DFT results

α-aluminum(III) oxide, C–La defect pair (C_{Al}–La_{Al}), charge 0, spin 1/2, about C1 symmetry, nucleus: Al with 6 O at 1.83 to 1.98 Å, 2.67 Å from the atom with the most spin by PBEsol on HSE06 geometries → ²⁷Al quadrupolar coupling constant 1.26 MHz, spin-up minus spin-down electron count in the atom's Voronoi cell 0.010 electrons
2H-MoTe2 (P63/mmc) with F on 2.08% of the Te sites (5.4×10²⁰ cm⁻³), bulk layered crystal, periodic array of neutral dopants, at the undoped r2SCAN+rVV10 lattice, site symmetry m, no spin-orbit coupling by LAK on r²SCAN+rVV10 geometries (remark: not checked against measurements; another form is close in energy, and other methods may prefer it) → VBM energy of the doped crystal relative to the pristine VBM, after alignment at the host cores -0.001 eV, spectral weight retained by the valence band edge 97 %, percentage contribution of fluorine to the valence band maximum (VBM) 0.2 %, valence band edge spin splitting (minority minus majority) 0.018 eV, energy shift of the bottom of the conduction band on doping, with the cores of the host atoms lined up 0.012 eV, remaining spectral weight at the bottom of the conduction band 91 %